First-principles data

| compound | space group | functional | remark | enthalpy of mixing ΔH_mix from the Cm end members Ga₃AlO₆ and In₃AlO₆ [meV/atom] |
|---|---|---|---|---|
| indium gallium aluminum oxide In₂GaAlO₆ | Cm | LAK | doubtful: it includes the strain energy of another functional's geometry | 23.51 |
| indium gallium aluminum oxide InGa₂AlO₆ | Cm | PBE+D3(BJ) | doubtful: it includes the strain energy of another functional's geometry | -6.647 |